Within PET-MAD-S 1.6 (machine-learned potential), substitutional sulfur on the tellurium site (S_Te) in Zr3Te (P4/mmm) (1 out of 8) is found to have an energy of substitution of -0.15 eV.
Within PET-OMAD-S (machine-learned potential), substitutional calcium on the yttrium site (Ca_Y) in Ga2PdY3Mg3 (P31m) (1 out of 9) is found to have an energy of substitution of 0.54 eV.
Substitutional zinc on the indium site (Zn_In) (site 1 of 2) in In3Ca2 (Fdd2) (1 out of 18) was studied in PBEsol, where its energy of substitution equals 0.54 eV.
Substitutional bismuth on the tellurium site (Bi_Te) (next to 2 Pb and 4 Sn) in SnPbSTe (P1) (1 out of 8) was studied in r2SCAN (remark: doubtful: it includes the strain energy of another functional's geometry), where its energy of substitution equals 1.43 eV.
Within BEEF-vdW, Cu substituting for Mg (14-fold site) in Mg5PdAl (P4/mmm) (1 in 20) (remark: doubtful: it includes the strain energy of another functional's geometry) is found to have an energy of substitution of 0.21 eV.
Ti substituting for In in α′-Ag3In (Pm-3m) (1 in 8) was studied in r2SCAN, where its energy of substitution equals 0.72 eV.
Within PBEsol, C substituting for O in Ca4IrO6 (R-3c) (1 in 24) is found to have an energy of substitution of 5.58 eV.
Within WC, substitutional sodium on the strontium site (Na_Sr) (13-fold site) in ordered Ba2.5Sr2.5Mg (C2/m) (1 out of 15) (remark: doubtful: it includes the strain energy of another functional's geometry) is found to have an energy of substitution of 0.09 eV.
Within r2SCAN+D3(BJ), S substituting for Se (site 7 of 8) in HfZrSn2Se8 (P3m1) (1 in 32) is found to have an energy of substitution of -0.46 eV.
Mn substituting for Ni in Ti3NiGe2Si2 (Pm) (1 in 4) was studied in r2SCAN, where its energy of substitution equals 0.16 eV.
Substitutional silicon on the molybdenum site (Si_Mo) in MoAs2 (C2/m) (1 out of 12) was studied in PET-OMat-S (machine-learned potential), where its energy of substitution equals 2.26 eV.
Within PBEsol, substitutional manganese on the iron site (Mn_Fe) in Ni6RhFe (P4/mmm) (1 out of 4) is found to have an energy of substitution of 0.01 eV.